Relaxed structures from a DFT study of these cases:
- Mo(CO)6 adsorbed on a full inhibitor layer of HCOOH (bound by HCOOH → CHO2* + ½ H2; 5.6 per nm²) on bare TiN(100)
- the reaction [CHO2]* + Mo(CO)6 → [CHO2]Mo(CO)5* + CO at a full inhibitor layer of HCOOH (bound by HCOOH → CHO2* + ½ H2; 5.6 per nm²) on bare TiN(100)
- Mo(CO)6 adsorbed on a full inhibitor layer of HCOOH (bound by HCOOH → CHO2* + ½ H2; 5.6 per nm²), less one molecule per cell, on bare TiN(100)
- the reaction [CHO2]* + Mo(CO)6 → [CHO2]Mo(CO)5* + CO at a full inhibitor layer of HCOOH (bound by HCOOH → CHO2* + ½ H2; 5.6 per nm²), less one molecule per cell, on bare TiN(100)

They can include metastable forms and reference structures, such as a clean host or a free molecule. Learned potentials proposed many of the starting structures, and made any amorphous part.

A slab (C15H10MoN80O25Ti80), relaxed in r2SCAN+rVV10 with the first 80 atoms held:
211
Lattice="13.3585 0 0 0 13.3585 0 0 0 27.5" pbc="T T F"
N 0 0 6
N 6.679 0 6
Ti 4.676 0.668 6
Ti 11.355 0.668 6
N 2.672 1.336 6
N 9.351 1.336 6
Ti 0.668 2.004 6
Ti 7.347 2.004 6
N 5.343 2.672 6
N 12.023 2.672 6
Ti 3.34 3.34 6
Ti 10.019 3.34 6
N 1.336 4.008 6
N 8.015 4.008 6
Ti 6.011 4.676 6
Ti 12.691 4.676 6
N 4.008 5.343 6
N 10.687 5.343 6
Ti 2.004 6.011 6
Ti 8.683 6.011 6
N 0 6.679 6
N 6.679 6.679 6
Ti 4.676 7.347 6
Ti 11.355 7.347 6
N 2.672 8.015 6
N 9.351 8.015 6
Ti 0.668 8.683 6
Ti 7.347 8.683 6
N 5.343 9.351 6
N 12.023 9.351 6
Ti 3.34 10.019 6
Ti 10.019 10.019 6
N 1.336 10.687 6
N 8.015 10.687 6
Ti 6.011 11.355 6
Ti 12.691 11.355 6
N 4.008 12.023 6
N 10.687 12.023 6
Ti 2.004 12.691 6
Ti 8.683 12.691 6
Ti 0 0 8.112
Ti 6.679 0 8.112
N 4.676 0.668 8.112
N 11.355 0.668 8.112
Ti 2.672 1.336 8.112
Ti 9.351 1.336 8.112
N 0.668 2.004 8.112
N 7.347 2.004 8.112
Ti 5.343 2.672 8.112
Ti 12.023 2.672 8.112
N 3.34 3.34 8.112
N 10.019 3.34 8.112
Ti 1.336 4.008 8.112
Ti 8.015 4.008 8.112
N 6.011 4.676 8.112
N 12.691 4.676 8.112
Ti 4.008 5.343 8.112
Ti 10.687 5.343 8.112
N 2.004 6.011 8.112
N 8.683 6.011 8.112
Ti 0 6.679 8.112
Ti 6.679 6.679 8.112
N 4.676 7.347 8.112
N 11.355 7.347 8.112
Ti 2.672 8.015 8.112
Ti 9.351 8.015 8.112
N 0.668 8.683 8.112
N 7.347 8.683 8.112
Ti 5.343 9.351 8.112
Ti 12.023 9.351 8.112
N 3.34 10.019 8.112
N 10.019 10.019 8.112
Ti 1.336 10.687 8.112
Ti 8.015 10.687 8.112
N 6.011 11.355 8.112
N 12.691 11.355 8.112
Ti 4.008 12.023 8.112
Ti 10.687 12.023 8.112
N 2.004 12.691 8.112
N 8.683 12.691 8.112
Ti 4.668 0.666 10.218
Ti 11.354 0.665 10.212
N 9.351 1.332 10.246
Ti 0.671 2.009 10.214
Ti 7.35 2.002 10.214
Ti 3.349 3.346 10.221
Ti 10.026 3.34 10.231
Ti 6.024 4.673 10.221
Ti 12.697 4.68 10.243
Ti 2.008 6.01 10.226
Ti 8.691 6.017 10.232
Ti 11.362 7.341 10.245
Ti 4.675 7.352 10.225
Ti 0.662 8.685 10.234
Ti 7.349 8.678 10.225
Ti 3.333 10.016 10.228
Ti 10.014 10.018 10.221
Ti 12.687 11.35 10.233
Ti 5.998 11.357 10.219
Ti 1.997 12.693 10.22
Ti 8.671 12.683 10.219
N 6.672 0.001 10.251
N 2.671 1.34 10.25
N 5.347 2.669 10.251
N 12.026 2.674 10.253
N 1.341 4.01 10.256
N 8.023 4.008 10.255
N 4.016 5.346 10.254
N 10.693 5.343 10.275
N 0.004 6.679 10.268
N 6.681 6.678 10.257
N 2.669 8.015 10.257
N 9.356 8.014 10.26
N 12.019 9.35 10.262
N 5.342 9.352 10.257
N 1.332 10.688 10.261
N 8.006 10.684 10.253
N 3.998 12.022 10.254
N 10.682 12.021 10.252
N 13.356 13.357 10.25
N 11.347 0.659 12.243
N 0.674 2.01 12.246
N 4.645 0.662 12.288
Ti 9.351 1.313 12.342
N 7.371 2.004 12.27
N 10.043 3.309 12.291
N 3.38 3.351 12.284
N 6.037 4.649 12.291
N 2.029 5.987 12.286
N 8.682 6.03 12.315
N 11.37 7.324 12.329
N 4.668 7.369 12.294
N 0.654 8.71 12.306
N 7.355 8.662 12.293
N 3.346 9.999 12.299
N 9.994 10.048 12.27
N 5.984 11.38 12.287
N 1.983 12.721 12.287
N 8.641 12.678 12.283
Ti 6.657 0.003 12.363
Ti 13.348 -0.001 12.355
Ti 2.668 1.351 12.359
Ti 5.359 2.662 12.361
Ti 12.04 2.666 12.356
Ti 1.353 4.009 12.371
Ti 8.016 4.008 12.355
N 12.704 4.668 12.374
Ti 4.036 5.339 12.367
Ti 10.697 5.343 12.379
Ti 0.01 6.672 12.39
Ti 6.688 6.678 12.374
Ti 2.674 8.017 12.369
Ti 9.353 8.012 12.374
Ti 5.341 9.352 12.372
Ti 12.018 9.356 12.379
Ti 1.324 10.697 12.382
Ti 7.99 10.693 12.363
N 12.681 11.363 12.359
Ti 3.985 12.027 12.367
Ti 10.672 12.023 12.36
O 6.502 0.324 14.382
O 13.2 0.316 14.373
O 9.453 0.974 14.38
O 2.56 1.69 14.382
O 12.177 2.323 14.388
O 5.54 2.361 14.379
O 1.584 3.719 14.387
O 8.351 3.996 14.376
O 4.361 5.475 14.388
O 6.368 6.497 14.382
O 0.383 6.814 14.4
O 2.392 7.832 14.377
O 9.624 8.289 14.373
O 11.63 9.312 14.385
O 5.667 9.519 14.385
O 7.665 10.559 14.383
O 1.658 10.873 14.39
O 3.666 11.894 14.385
O 10.42 12.299 14.384
O 10.367 5.006 14.543
C 9.541 4.044 14.776
C 6.033 1.349 14.943
C 12.686 1.312 14.942
C 2.131 2.733 14.944
C 5.371 5.98 14.948
C 10.567 8.918 14.926
C 6.667 10.037 14.948
C 9.863 13.279 14.938
C 1.409 7.294 14.951
C 2.66 11.387 14.95
H 9.937 3.17 15.303
H 12.683 1.301 16.041
H 6.058 1.363 16.041
H 2.233 2.782 16.037
H 5.383 5.969 16.046
H 1.452 7.24 16.045
H 10.443 9.147 15.992
H 6.67 10.033 16.045
H 2.658 11.395 16.048
H 9.729 13.218 16.028
C 8.933 6.768 16.828
C 11.898 7.032 16.825
Mo 10.548 5.492 16.904
O 8.037 7.473 16.919
C 12.158 4.242 17.043
O 12.645 7.869 17.066
O 13.075 3.575 17.209
C 9.299 4.021 17.542
O 8.623 3.229 18.026
C 10.673 5.864 18.812
O 10.75 6.084 19.941

A slab (C15H9MoN80O24Ti80), relaxed in r2SCAN+rVV10 with the first 80 atoms held:
209
Lattice="13.3585 0 0 0 13.3585 0 0 0 27.5" pbc="T T F"
N 0 0 6
N 6.679 0 6
Ti 4.676 0.668 6
Ti 11.355 0.668 6
N 2.672 1.336 6
N 9.351 1.336 6
Ti 0.668 2.004 6
Ti 7.347 2.004 6
N 5.343 2.672 6
N 12.023 2.672 6
Ti 3.34 3.34 6
Ti 10.019 3.34 6
N 1.336 4.008 6
N 8.015 4.008 6
Ti 6.011 4.676 6
Ti 12.691 4.676 6
N 4.008 5.343 6
N 10.687 5.343 6
Ti 2.004 6.011 6
Ti 8.683 6.011 6
N 0 6.679 6
N 6.679 6.679 6
Ti 4.676 7.347 6
Ti 11.355 7.347 6
N 2.672 8.015 6
N 9.351 8.015 6
Ti 0.668 8.683 6
Ti 7.347 8.683 6
N 5.343 9.351 6
N 12.023 9.351 6
Ti 3.34 10.019 6
Ti 10.019 10.019 6
N 1.336 10.687 6
N 8.015 10.687 6
Ti 6.011 11.355 6
Ti 12.691 11.355 6
N 4.008 12.023 6
N 10.687 12.023 6
Ti 2.004 12.691 6
Ti 8.683 12.691 6
Ti 0 0 8.112
Ti 6.679 0 8.112
N 4.676 0.668 8.112
N 11.355 0.668 8.112
Ti 2.672 1.336 8.112
Ti 9.351 1.336 8.112
N 0.668 2.004 8.112
N 7.347 2.004 8.112
Ti 5.343 2.672 8.112
Ti 12.023 2.672 8.112
N 3.34 3.34 8.112
N 10.019 3.34 8.112
Ti 1.336 4.008 8.112
Ti 8.015 4.008 8.112
N 6.011 4.676 8.112
N 12.691 4.676 8.112
Ti 4.008 5.343 8.112
Ti 10.687 5.343 8.112
N 2.004 6.011 8.112
N 8.683 6.011 8.112
Ti 0 6.679 8.112
Ti 6.679 6.679 8.112
N 4.676 7.347 8.112
N 11.355 7.347 8.112
Ti 2.672 8.015 8.112
Ti 9.351 8.015 8.112
N 0.668 8.683 8.112
N 7.347 8.683 8.112
Ti 5.343 9.351 8.112
Ti 12.023 9.351 8.112
N 3.34 10.019 8.112
N 10.019 10.019 8.112
Ti 1.336 10.687 8.112
Ti 8.015 10.687 8.112
N 6.011 11.355 8.112
N 12.691 11.355 8.112
Ti 4.008 12.023 8.112
Ti 10.687 12.023 8.112
N 2.004 12.691 8.112
N 8.683 12.691 8.112
Ti 11.342 0.647 10.216
Ti 4.664 0.67 10.223
N 9.35 1.334 10.243
Ti 0.689 2.004 10.216
Ti 7.352 2.003 10.22
N 12.025 2.673 10.229
Ti 3.347 3.346 10.226
Ti 10.004 3.346 10.211
Ti 6.024 4.671 10.224
Ti 12.701 4.699 10.231
Ti 2.009 6.006 10.229
Ti 8.688 6.018 10.23
Ti 11.358 7.346 10.235
Ti 4.674 7.35 10.227
Ti 0.662 8.682 10.238
Ti 7.349 8.679 10.227
Ti 3.335 10.014 10.229
Ti 10.016 10.027 10.232
Ti 12.687 11.345 10.249
Ti 6.004 11.358 10.222
N 4.003 12.021 10.249
Ti 2.003 12.689 10.224
Ti 8.674 12.686 10.225
N 13.356 13.356 10.227
N 6.673 0.003 10.254
N 2.674 1.338 10.25
N 5.347 2.67 10.255
N 1.339 4.009 10.255
N 8.017 4.01 10.252
N 4.016 5.344 10.258
N 10.691 5.344 10.259
N 0.005 6.683 10.264
N 6.68 6.678 10.259
N 2.668 8.014 10.261
N 9.355 8.018 10.26
N 5.343 9.352 10.257
N 12.019 9.35 10.267
N 1.332 10.686 10.262
N 8.009 10.685 10.257
N 10.682 12.019 10.257
Ti 12.029 2.676 12.202
N 4.647 0.662 12.292
N 11.369 0.686 12.289
Ti 9.364 1.331 12.344
N 0.643 2.001 12.291
N 7.375 2.012 12.288
N 3.37 3.346 12.301
N 10.041 3.313 12.285
N 6.035 4.65 12.29
N 2.025 5.984 12.291
N 8.679 6.031 12.303
N 11.37 7.321 12.304
N 4.667 7.368 12.298
N 0.655 8.708 12.308
N 7.357 8.662 12.299
N 3.347 9.998 12.302
N 9.997 10.046 12.3
N 5.99 11.381 12.287
N 1.991 12.715 12.29
N 8.649 12.687 12.297
Ti 13.347 13.355 12.261
Ti 6.667 0.008 12.364
Ti 2.659 1.349 12.359
Ti 5.359 2.663 12.365
Ti 1.343 3.994 12.369
Ti 8.036 4.002 12.363
N 12.695 4.662 12.368
Ti 4.026 5.336 12.367
Ti 10.693 5.332 12.375
Ti 0.005 6.669 12.384
Ti 6.682 6.677 12.37
Ti 2.67 8.012 12.375
Ti 9.356 8.017 12.372
Ti 5.341 9.354 12.368
Ti 12.017 9.368 12.388
Ti 1.337 10.693 12.373
Ti 7.995 10.691 12.368
N 12.681 11.355 12.372
Ti 3.989 12.034 12.352
Ti 10.668 12.037 12.367
O 6.5 0.319 14.391
O 9.488 1.054 14.388
O 2.501 1.644 14.409
O 5.523 2.352 14.392
O 1.525 3.68 14.41
O 8.343 4.144 14.392
O 10.373 5.128 14.404
O 4.355 5.472 14.392
O 6.36 6.504 14.392
O 0.357 6.803 14.398
O 2.368 7.822 14.395
O 9.677 8.161 14.395
O 11.682 9.198 14.419
O 5.664 9.523 14.393
O 7.67 10.553 14.392
O 1.704 10.862 14.419
O 3.726 11.866 14.385
O 10.444 12.367 14.421
O 13.291 13.284 14.499
C 9.894 0.007 14.953
C 6.009 1.334 14.95
C 2.053 2.682 14.965
C 9.351 4.641 14.957
C 5.361 5.981 14.95
C 1.381 7.275 14.956
C 10.685 8.654 14.964
C 6.665 10.042 14.951
C 2.75 11.317 14.953
C 13.187 12.929 15.589
H 6.002 1.331 16.05
H 5.368 5.967 16.049
H 1.42 7.201 16.049
H 2.82 11.229 16.048
H 9.759 13.33 16.045
H 2.122 2.715 16.063
H 9.342 4.647 16.056
H 10.695 8.604 16.062
H 6.662 10.052 16.05
O 0.872 9.54 17.183
C 0.494 10.609 17.294
O 10.252 11.009 17.324
C 11.242 11.57 17.385
Mo 13.073 12.497 17.567
C 1.588 13.322 17.745
O 2.635 0.41 17.824
C 12.169 0.966 17.818
O 11.643 1.973 17.923
C 13.026 12.183 19.604
O 13.012 12.03 20.735

A slab (C15H9MoN80O24Ti80), relaxed in r2SCAN+rVV10 with the first 80 atoms held:
209
Lattice="13.3585 0 0 0 13.3585 0 0 0 27.5" pbc="T T F"
N 0 0 6
N 6.679 0 6
Ti 4.676 0.668 6
Ti 11.355 0.668 6
N 2.672 1.336 6
N 9.351 1.336 6
Ti 0.668 2.004 6
Ti 7.347 2.004 6
N 5.343 2.672 6
N 12.023 2.672 6
Ti 3.34 3.34 6
Ti 10.019 3.34 6
N 1.336 4.008 6
N 8.015 4.008 6
Ti 6.011 4.676 6
Ti 12.691 4.676 6
N 4.008 5.343 6
N 10.687 5.343 6
Ti 2.004 6.011 6
Ti 8.683 6.011 6
N 0 6.679 6
N 6.679 6.679 6
Ti 4.676 7.347 6
Ti 11.355 7.347 6
N 2.672 8.015 6
N 9.351 8.015 6
Ti 0.668 8.683 6
Ti 7.347 8.683 6
N 5.343 9.351 6
N 12.023 9.351 6
Ti 3.34 10.019 6
Ti 10.019 10.019 6
N 1.336 10.687 6
N 8.015 10.687 6
Ti 6.011 11.355 6
Ti 12.691 11.355 6
N 4.008 12.023 6
N 10.687 12.023 6
Ti 2.004 12.691 6
Ti 8.683 12.691 6
Ti 0 0 8.112
Ti 6.679 0 8.112
N 4.676 0.668 8.112
N 11.355 0.668 8.112
Ti 2.672 1.336 8.112
Ti 9.351 1.336 8.112
N 0.668 2.004 8.112
N 7.347 2.004 8.112
Ti 5.343 2.672 8.112
Ti 12.023 2.672 8.112
N 3.34 3.34 8.112
N 10.019 3.34 8.112
Ti 1.336 4.008 8.112
Ti 8.015 4.008 8.112
N 6.011 4.676 8.112
N 12.691 4.676 8.112
Ti 4.008 5.343 8.112
Ti 10.687 5.343 8.112
N 2.004 6.011 8.112
N 8.683 6.011 8.112
Ti 0 6.679 8.112
Ti 6.679 6.679 8.112
N 4.676 7.347 8.112
N 11.355 7.347 8.112
Ti 2.672 8.015 8.112
Ti 9.351 8.015 8.112
N 0.668 8.683 8.112
N 7.347 8.683 8.112
Ti 5.343 9.351 8.112
Ti 12.023 9.351 8.112
N 3.34 10.019 8.112
N 10.019 10.019 8.112
Ti 1.336 10.687 8.112
Ti 8.015 10.687 8.112
N 6.011 11.355 8.112
N 12.691 11.355 8.112
Ti 4.008 12.023 8.112
Ti 10.687 12.023 8.112
N 2.004 12.691 8.112
N 8.683 12.691 8.112
Ti 11.342 0.648 10.216
Ti 4.664 0.67 10.222
N 9.35 1.333 10.243
Ti 0.69 2.005 10.216
Ti 7.353 2.002 10.22
N 12.025 2.673 10.229
Ti 3.347 3.346 10.226
Ti 10.005 3.346 10.211
Ti 6.024 4.671 10.224
Ti 12.701 4.698 10.232
Ti 2.009 6.005 10.228
Ti 8.689 6.018 10.229
Ti 11.359 7.346 10.235
Ti 4.674 7.351 10.227
Ti 0.662 8.682 10.238
Ti 7.349 8.679 10.227
Ti 3.335 10.013 10.229
Ti 10.016 10.027 10.232
Ti 12.687 11.344 10.249
Ti 6.003 11.359 10.222
N 4.003 12.021 10.249
Ti 2.004 12.689 10.224
Ti 8.674 12.686 10.224
N 13.356 13.356 10.228
N 6.673 0.003 10.254
N 2.674 1.338 10.25
N 5.347 2.67 10.255
N 1.34 4.008 10.255
N 8.017 4.01 10.252
N 4.016 5.344 10.258
N 10.691 5.344 10.259
N 0.005 6.683 10.264
N 6.68 6.678 10.259
N 2.668 8.013 10.261
N 9.355 8.018 10.26
N 5.343 9.352 10.258
N 12.019 9.35 10.267
N 1.332 10.686 10.262
N 8.008 10.685 10.257
N 10.682 12.019 10.257
Ti 12.029 2.677 12.202
N 4.647 0.662 12.292
N 11.369 0.685 12.29
Ti 9.362 1.33 12.344
N 0.643 2.001 12.291
N 7.375 2.012 12.288
N 3.37 3.346 12.301
N 10.041 3.313 12.284
N 6.035 4.65 12.29
N 2.025 5.983 12.291
N 8.679 6.031 12.303
N 11.37 7.321 12.303
N 4.667 7.368 12.298
N 0.655 8.708 12.307
N 7.358 8.662 12.299
N 3.347 9.998 12.302
N 9.997 10.046 12.3
N 5.99 11.381 12.287
N 1.991 12.715 12.29
N 8.649 12.687 12.296
Ti 13.348 13.355 12.26
Ti 6.666 0.008 12.364
Ti 2.659 1.35 12.359
Ti 5.359 2.663 12.365
Ti 1.344 3.995 12.37
Ti 8.037 4.002 12.363
N 12.695 4.662 12.368
Ti 4.027 5.336 12.367
Ti 10.692 5.333 12.375
Ti 0.005 6.667 12.384
Ti 6.683 6.676 12.37
Ti 2.669 8.012 12.375
Ti 9.356 8.017 12.372
Ti 5.341 9.354 12.369
Ti 12.017 9.369 12.388
Ti 1.338 10.693 12.373
Ti 7.995 10.691 12.368
N 12.681 11.356 12.373
Ti 3.989 12.034 12.352
Ti 10.669 12.038 12.367
O 6.499 0.317 14.391
O 9.486 1.054 14.388
O 2.502 1.643 14.408
O 5.522 2.35 14.392
O 1.526 3.679 14.41
O 8.344 4.144 14.392
O 10.373 5.128 14.404
O 4.355 5.473 14.392
O 6.361 6.505 14.392
O 0.356 6.802 14.398
O 2.367 7.822 14.395
O 9.678 8.157 14.395
O 11.683 9.193 14.42
O 5.665 9.523 14.393
O 7.671 10.553 14.391
O 1.703 10.865 14.419
O 3.725 11.869 14.385
O 10.441 12.366 14.42
O 13.29 13.288 14.507
C 9.89 0.005 14.953
C 6.006 1.332 14.95
C 2.053 2.681 14.964
C 9.352 4.641 14.957
C 5.361 5.983 14.95
C 1.381 7.274 14.956
C 10.689 8.644 14.964
C 6.666 10.043 14.951
C 2.747 11.325 14.954
C 13.174 12.922 15.593
H 5.997 1.328 16.05
H 5.368 5.97 16.049
H 1.419 7.2 16.049
H 2.812 11.247 16.05
H 9.75 13.326 16.044
H 2.122 2.714 16.063
H 9.344 4.645 16.056
H 10.704 8.582 16.061
H 6.663 10.052 16.05
O 0.905 9.533 17.194
C 0.497 10.593 17.294
O 10.221 10.968 17.287
C 11.213 11.527 17.355
Mo 13.036 12.465 17.567
C 12.108 0.917 17.838
C 1.533 13.317 17.791
O 2.57 0.423 17.907
O 11.568 1.914 17.973
C 12.963 12.136 19.599
O 12.933 11.974 20.728

A slab (C15H9MoN80O24Ti80), relaxed in r2SCAN+rVV10 with the first 80 atoms held:
209
Lattice="13.3585 0 0 0 13.3585 0 0 0 27.5" pbc="T T F"
N 0 0 6
N 6.679 0 6
Ti 4.676 0.668 6
Ti 11.355 0.668 6
N 2.672 1.336 6
N 9.351 1.336 6
Ti 0.668 2.004 6
Ti 7.347 2.004 6
N 5.343 2.672 6
N 12.023 2.672 6
Ti 3.34 3.34 6
Ti 10.019 3.34 6
N 1.336 4.008 6
N 8.015 4.008 6
Ti 6.011 4.676 6
Ti 12.691 4.676 6
N 4.008 5.343 6
N 10.687 5.343 6
Ti 2.004 6.011 6
Ti 8.683 6.011 6
N 0 6.679 6
N 6.679 6.679 6
Ti 4.676 7.347 6
Ti 11.355 7.347 6
N 2.672 8.015 6
N 9.351 8.015 6
Ti 0.668 8.683 6
Ti 7.347 8.683 6
N 5.343 9.351 6
N 12.023 9.351 6
Ti 3.34 10.019 6
Ti 10.019 10.019 6
N 1.336 10.687 6
N 8.015 10.687 6
Ti 6.011 11.355 6
Ti 12.691 11.355 6
N 4.008 12.023 6
N 10.687 12.023 6
Ti 2.004 12.691 6
Ti 8.683 12.691 6
Ti 0 0 8.112
Ti 6.679 0 8.112
N 4.676 0.668 8.112
N 11.355 0.668 8.112
Ti 2.672 1.336 8.112
Ti 9.351 1.336 8.112
N 0.668 2.004 8.112
N 7.347 2.004 8.112
Ti 5.343 2.672 8.112
Ti 12.023 2.672 8.112
N 3.34 3.34 8.112
N 10.019 3.34 8.112
Ti 1.336 4.008 8.112
Ti 8.015 4.008 8.112
N 6.011 4.676 8.112
N 12.691 4.676 8.112
Ti 4.008 5.343 8.112
Ti 10.687 5.343 8.112
N 2.004 6.011 8.112
N 8.683 6.011 8.112
Ti 0 6.679 8.112
Ti 6.679 6.679 8.112
N 4.676 7.347 8.112
N 11.355 7.347 8.112
Ti 2.672 8.015 8.112
Ti 9.351 8.015 8.112
N 0.668 8.683 8.112
N 7.347 8.683 8.112
Ti 5.343 9.351 8.112
Ti 12.023 9.351 8.112
N 3.34 10.019 8.112
N 10.019 10.019 8.112
Ti 1.336 10.687 8.112
Ti 8.015 10.687 8.112
N 6.011 11.355 8.112
N 12.691 11.355 8.112
Ti 4.008 12.023 8.112
Ti 10.687 12.023 8.112
N 2.004 12.691 8.112
N 8.683 12.691 8.112
Ti 11.342 0.648 10.216
Ti 4.664 0.67 10.222
N 9.35 1.333 10.243
Ti 0.69 2.005 10.216
Ti 7.353 2.002 10.22
N 12.025 2.673 10.229
Ti 3.347 3.346 10.226
Ti 10.005 3.346 10.211
Ti 6.024 4.671 10.224
Ti 12.701 4.698 10.232
Ti 2.009 6.005 10.229
Ti 8.689 6.018 10.23
Ti 11.358 7.346 10.235
Ti 4.674 7.351 10.228
Ti 0.662 8.682 10.238
Ti 7.35 8.679 10.227
Ti 3.335 10.014 10.229
Ti 10.016 10.027 10.232
Ti 12.687 11.345 10.249
Ti 6.003 11.359 10.222
N 4.003 12.021 10.249
Ti 2.003 12.689 10.224
Ti 8.674 12.686 10.225
N 13.356 13.356 10.228
N 6.673 0.003 10.254
N 2.674 1.338 10.25
N 5.347 2.67 10.255
N 1.34 4.008 10.255
N 8.017 4.01 10.252
N 4.016 5.344 10.258
N 10.691 5.344 10.259
N 0.005 6.683 10.264
N 6.68 6.678 10.259
N 2.668 8.014 10.261
N 9.355 8.018 10.26
N 5.343 9.352 10.258
N 12.019 9.35 10.267
N 1.332 10.686 10.262
N 8.009 10.685 10.257
N 10.682 12.019 10.257
Ti 12.029 2.677 12.202
N 4.647 0.662 12.292
N 11.369 0.685 12.29
Ti 9.363 1.33 12.344
N 0.643 2.001 12.291
N 7.375 2.012 12.288
N 3.37 3.346 12.301
N 10.041 3.313 12.284
N 6.035 4.65 12.29
N 2.025 5.983 12.291
N 8.679 6.031 12.303
N 11.37 7.321 12.303
N 4.667 7.368 12.298
N 0.655 8.708 12.307
N 7.358 8.662 12.299
N 3.347 9.997 12.302
N 9.998 10.046 12.3
N 5.99 11.381 12.287
N 1.991 12.715 12.291
N 8.649 12.687 12.296
Ti 13.347 13.355 12.261
Ti 6.666 0.008 12.364
Ti 2.659 1.35 12.358
Ti 5.359 2.663 12.366
Ti 1.344 3.994 12.37
Ti 8.037 4.001 12.363
N 12.695 4.662 12.368
Ti 4.027 5.336 12.367
Ti 10.693 5.332 12.375
Ti 0.004 6.667 12.384
Ti 6.683 6.676 12.37
Ti 2.67 8.013 12.375
Ti 9.356 8.017 12.372
Ti 5.341 9.354 12.369
Ti 12.017 9.369 12.388
Ti 1.337 10.694 12.373
Ti 7.995 10.691 12.368
N 12.681 11.356 12.374
Ti 3.989 12.034 12.352
Ti 10.669 12.037 12.367
O 6.499 0.317 14.391
O 9.487 1.054 14.388
O 2.502 1.643 14.409
O 5.522 2.35 14.392
O 1.525 3.679 14.41
O 8.343 4.145 14.392
O 10.373 5.129 14.404
O 4.355 5.473 14.392
O 6.361 6.505 14.392
O 0.357 6.801 14.398
O 2.367 7.821 14.395
O 9.678 8.159 14.395
O 11.683 9.195 14.42
O 5.664 9.523 14.393
O 7.671 10.553 14.391
O 1.704 10.865 14.419
O 3.726 11.868 14.385
O 10.442 12.366 14.42
O 13.29 13.289 14.509
C 9.893 0.006 14.953
C 6.006 1.332 14.951
C 2.053 2.68 14.965
C 9.351 4.642 14.957
C 5.361 5.983 14.95
C 1.382 7.272 14.955
C 10.687 8.648 14.964
C 6.666 10.043 14.951
C 2.749 11.322 14.953
C 13.177 12.924 15.595
H 5.997 1.327 16.05
H 5.367 5.97 16.049
H 1.421 7.196 16.049
H 2.815 11.241 16.049
H 9.757 13.328 16.045
H 2.121 2.713 16.063
H 9.343 4.648 16.056
H 10.7 8.59 16.061
H 6.663 10.052 16.05
O 0.903 9.523 17.184
C 0.498 10.583 17.285
O 10.222 10.981 17.3
C 11.218 11.531 17.362
Mo 13.047 12.459 17.568
C 1.549 13.3 17.791
O 2.588 0.401 17.908
C 12.128 0.911 17.863
O 11.595 1.91 18.016
C 12.982 12.108 19.597
O 12.957 11.929 20.724
